Calculations on a surface Cl atom (bonded to Zr of the adsorbate; 0.2 Å above the adsorbate-free surface's top heavy atom) beside reacted Zr(NMe2)4 (split into C6H18ClN3Zr (with Cl from the slab, with no bond to the surface) and C2H6N (on Si)) on chlorine-passivated Si(100)-2×1 surface with a single Cl on every dimer atom (0.85 nm⁻² coverage) with r2SCAN on r2SCAN+rVV10 geometries (remark: other products may be lower) yield a Bader charge on Cl in the ground state of -0.70 e and a Bader charge of Cl with the core hole (hole charge included) of -0.04 e.